Q: What does r²SCAN give for an O atom (bonded to 2 In and 1 Ga; 2.56 Å from the defect) at an O vacancy (charge +2; the missing O was bonded to 1 In, 2 Ga and 1 Zn; nearest metals Zn at 2.4 Å, Ga at 2.5 Å, In at 2.8 Å, Ga at 2.9 Å and Ga at 3.5 Å) in In-Ga-Zn oxide (amorphous, 3:2:1 metal atomic ratio) (remark: not checked against measurements; a learned potential made the glass; without the cell's charged background, about 0.2 eV higher per unit of positive charge; with the core hole its sign may differ)?
A: The O 1s binding energy shift in the initial-state approximation, relative to the O mean in the pristine film is 0.35 eV and the initial-state O 1s core-level binding energy shift relative to the same atom in the defect-free structure is 0.46 eV.

Q: What does HSE06 give for substitutional molybdenum on the barium site in rhombohedral TiBaO3 (remark: less sure for a partly filled d or f shell; the host's gap is unsure)?
A: The E(4+/3+) - E_VBM is 1.97 eV and the E_CBM - E(4+/3+) is 2.19 eV.

Q: What does r²SCAN give for InP (F-43m) with Cl replacing 3.12% of the P atoms (6.1×10²⁰ cm⁻³) (periodic array of neutral dopants, at the undoped r2SCAN+rVV10 lattice, site symmetry m, no spin-orbit coupling) (remark: not checked against measurements; the host is distorted throughout the cell)?
A: The dopant scattering strength for electrons 0.90 eV from the band edge at scattering vector 0.93 Å⁻¹, as rms matrix element times cell volume is 84 eV Å³.

Task: estimate the r2SCAN+rVV10 result for HfO2 (Pbcn, SG 60) (polar-phase (101) in-plane lattice, ε_∥ = +3%, this phase in its lowest-energy epitaxial orientation).
Answer: mean Hf charge state from Bader partitioning, positive for electron loss 2.74 e and mean O charge state from Bader partitioning, positive for electron loss -1.37 e

Task: estimate the HSE06 result for arsenic at an interstitial site in monoclinic ordered Sc0.125Al0.875N in Cm (ordered alloy) (remark: a lower state may be missing; the guest may have taken a host atom's site; the host's gap may be too narrow; not converged with the cell's size; this method missed its lab check).
Answer: E_CBM - E(-/3-) 0.41 eV

Task: estimate the optB88-vdW//rev-vdW-DF2 result for the surface reaction Ti(CH3)Cl3* → Ti(CH2)Cl3* + H* over Al-terminated Al3Ti(110) with a preadsorbed H density of 17.1 per nm² (in-plane cell area 1.4 nm²) (remark: the same calculation in rev-vdW-DF2 missed its lab check on clean surfaces' barriers; the search may have missed a lower arrangement of the layer; a lower path may have been missed).
Answer: reaction barrier measured from the adsorbed reactant 1.24 eV

Task: estimate the ωB97X-D3(BJ) result for gaseous V(NtBu)F3⁺ (doublet, cation of: (tert-butylimido)trifluorovanadium) (remark: the ion is at best metastable).
Answer: max. bond angle F-V-N 105 °

Q: What does r²SCAN give for interstitial Pt in ferroelectric LiNbO3 in R3c (remark: the guest may have taken a host atom's site)?
A: The nearest-neighbour Pt–O distance, charge state +6 is 1.90 angstrom, the nearest-neighbour Pt–O distance, charge state +5 is 1.94 angstrom, the nearest-neighbour Pt–O distance, charge state +4 is 2.01 angstrom, the nearest-neighbour Pt–O distance, charge state +2 is 2.03 angstrom and the nearest-neighbour Pt–O distance, charge state 0 is 2.00 angstrom.

Q: What does r2SCAN+rVV10 give for one Kr atom in Al3O3N in non-crystalline form (remark: not checked against measurements; a learned potential made the glass; in some cells a lower path may be missing, or what the saddle joins is unconfirmed, or the top is approximate, as no saddle converged, or the gas only turns or shifts at the saddle, or one of the path's saddles is unconfirmed, so the barrier may be too low)?
A: The 5-cell median of the bottleneck energy on the easiest permeation path through the glass, relative to the permeant in vacuum is 6.71 eV, the zero-point-corrected permeation barrier (maximum along the most favorable pathway through the glass, referenced to the isolated gas-phase species, median of 5 simulation cells) is 6.74 eV, the median diffusion barrier over 5 cells (highest point on the lowest-barrier path through the glass, relative to the lowest-energy site) is 4.50 eV and the diffusion barrier including zero-point energy, from the lowest-energy site to the top of the easiest path through the glass (median over 5 cells) is 4.50 eV.

Task: estimate the r2SCAN ΔSCF on r2SCAN+rVV10 geometries result for a surface Ti atom (bonded to 5 O, and to O of the adsorbate; 1.0 Å below the adsorbate-free surface's top heavy atom) beside the adsorbed product of the step H2O → OH* + H* (H2O dissociates at a bond to H) on pristine rutile TiO2(110) (at a coverage of 0.87/nm²) (remark: the product may have lower forms; less sure, as electrons probably drifted into a level that the hole pulls down; less sure for a transition metal in a compound).
Answer: Ti 2p3/2 core-level shift with respect to the substrate line 0.31 eV and final-state contribution to the Ti 2p3/2 core-level shift relative to the substrate peak 0.27 eV

Q: What does r2SCAN-D4/SMD//B3LYP-D4 give for the H2C2O4-mediated scission of the W–O bond of the WO3 cluster model WO2(OH)-OWO2OH in water (3 extra explicit H2O, [etchant] = 1 M, incoming ligand coordinates to the metal first) (remark: this method missed its lab check; the metal has fewer neighbors than in many solids, so may react far more easily than its film; the metal may hold too few waters; ωB97M-V's barriers on metals are below measured ones; forms with a further bridge, which can be much lower, were left out)?
A: The free energy of activation ΔG_act (25 °C, max. rise from reactants or any prior minimum) is 44.4 kJ mol⁻¹ and the log10 of the per-bond transition state theory rate in s⁻¹ at 25 °C in 1 M etchant is 5.0.

Task: estimate the r2SCAN on HSE06 geometries result for a pair made of substitutional fluorine on the oxygen site and substitutional yttrium on the germanium site in alpha-quartz GeO2 in P3_121 (charge +1, spin 1/2, about C1 symmetry, nucleus: Ge with 4 O at 1.73 to 1.74 Å, 4.41 Å from the atom with the most spin).
Answer: e²qQ/h of ⁷³Ge 6.53 MHz and integrated spin magnetization in the atom's Voronoi volume 0.000 electrons

Q: What does PBEsol on HSE06 geometries give for Ta on Hf's site next to Y on Hf's site in HfZrO4 in Pc (polar orthorhombic phase, Hf and Zr in alternate (001) planes, charge +1, spin 1/2, about C1 symmetry) (remark: a lower, rearranged state exists)?
A: The total hafnium spin population is -0.02 electrons, the total oxygen spin population is 1.03 electrons, the total tantalum spin population is 0.00 electrons, the total yttrium spin population is 0.00 electrons and the total zirconium spin population is -0.01 electrons.

Task: estimate the optB88-vdW//rev-vdW-DF2 result for the reaction SiIOH* → OH* + SiI* on Si-terminated Mo5Si3(110) (remark: not checked against measurements).
Answer: ΔE of reaction with adsorbates at infinite separation 0.14 eV

Task: estimate the r2SCAN+rVV10 with HSE06 band edges result for substitutional chlorine on the sulfur site in galena (PbS) in Fm-3m (remark: a further charge may be stable; this method missed its lab check).
Answer: highest stable defect charge state 1 e and q_min (lowest stable charge state) 0.00 e

Task: estimate the harmonic transition-state theory on rev-vdW-DF2 result for CH3CH2CHC* → CH3CHCHC* + H* on Al/Cu-terminated η2-CuAl(001) (axes b < c < a) (remark: this method missed its lab check on barriers).
Answer: base-10 logarithm of the forward reaction rate constant in s⁻¹ at 200 °C 2.9, base-10 logarithm of the forward reaction rate constant in s⁻¹ at 300 °C 4.6, base-10 logarithm of the forward reaction rate constant in s⁻¹ at 400 °C 5.8 and log10(k_rev/s⁻¹) at 300 °C, per site at unit coverages 5.0

Q: What does r2SCAN ΔSCF on r2SCAN+rVV10 geometries give for a C atom (bonded to H, 2 C and Ru; C-C 1.44 to 1.48 Å, C-Ru 2.14 Å; one of 2 alike) of intact adsorbed Ru(EtCp)2 on bare Pd(111) (coverage 0.95 per nm²) (remark: its lab check passed, but had no case like this; partly dissociated, with a bond stretched by over 18%)?
A: The C 1s BE (vs. E_F, one-point calibration to experiment) is 283.91 eV.

Q: What does HSE06 give for nickel at an interstitial site in zinc-blende InP in F-43m (charge state +1, 1 unpaired electron) (remark: its small supercell probably lowers the symmetry; from a small supercell, whose images affect the defect strongly)?
A: The on-site force constant of Ni along the softest direction is 1.3 eV/Å², the intermediate principal value of the onsite force-constant tensor Φ_ii of the nickel atom is 5.0 eV/Å² and the maximum principal value of the onsite force-constant tensor Φ_ii of the nickel atom is 6.8 eV/Å².

Task: estimate the RPBE//r2SCAN+rVV10 result for a neutral S atom on Ge's site in clean Ge(001)-2×1, strained by −3.0% in its plane (1.20 nm² cell) (remark: r2SCAN+rVV10 missed its lab check; includes a rearrangement of the surface; the dopant has lost some of that site's bonds).
Answer: energy of the atom in the third layer between the dimer rows relative to the ninth layer -0.61 eV and energy of the atom in the fourth layer under a dimer row relative to the ninth layer -1.06 eV

Task: estimate the harmonic transition-state theory on r2SCAN+rVV10//rev-vdW-DF2 result for the reaction Ru(cod)(CO)3* → Ru(cod)(CO)2* + CO* on Ru(0001) precovered with 7.5 O per nm² (1.59 nm² cell, cod: 1,5-cyclooctadiene) (remark: the same calculation in rev-vdW-DF2 missed its lab check on clean surfaces' barriers; the barrier may be far too high, as the path may not begin at the reactant's lowest pose; may be too fast, as any rise to the separated fragments isn't counted).
Answer: log10 of the unblocked reaction probability per gas-surface encounter at 300 °C (no blocking by the layer) 0.0

Q: What does RPBE give for cubic GaSb in F-43m (under [110] uniaxial tensile stress) (remark: not checked against measurements)?
A: The engineering tensile strain at peak stress is 22.5 %.

Task: estimate the harmonic transition-state theory on r2SCAN+rVV10//rev-vdW-DF2 result for the reaction Rh(MeCp)* → Rh(cyclo[C(CH2)CHCHCHCH])* + H* on Rh(100) (remark: the same calculation in rev-vdW-DF2 missed its lab check on barriers; an adsorbate's ring lies on the surface, and has nearly left its metal; the barrier may be too low, as DFT didn't follow the whole path).
Answer: log10(k_rev/s⁻¹) at 300 °C, per site at unit coverages 4.4

Task: estimate the r2SCAN+rVV10 result for the etch reaction MnCl2(s) + HCOOH(g) → MnCl(HCOO)(g) + HCl(g) of crystalline MnCl2 in R-3m.
Answer: ΔE_overall per atom removed 2.50 eV

Task: estimate the r²SCAN result for a Ga atom (bonded to 4 O; 3.74 Å from the defect) at interstitial H (charge -1; as H on metal; nearest metals Ga at 1.5 Å, Ga at 2.4 Å, Ga at 2.8 Å, Ga at 3.1 Å and Ga at 3.3 Å) in In-Ga-Zn oxide (amorphous, 2:3:1 metal atomic ratio) (remark: not checked against measurements; a learned potential made the glass; usually not the lowest form at this charge; includes a lasting rearrangement of the glass; without the cell's charged background, about 0.2 eV higher per unit of positive charge; with the core hole its sign may differ).
Answer: Ga 1s binding energy shift in the initial-state approximation, relative to the Ga mean in the pristine film 0.34 eV and initial-state Ga 1s core-level binding energy shift relative to the same atom in the defect-free structure 0.00 eV